Calculated properties

According to r2SCAN, LuO3Y (space group C2/m, #12) has a mean distance from Y to its 7 nearest neighbours of 2.356 Å and a mean distance from Lu to its 7 nearest neighbours of 2.339 Å.